Simulation summary

PBEsol predicts that La2CoP2Se (space group P-6m2) has a magnetic moment per atom of 0.50 μB/atom.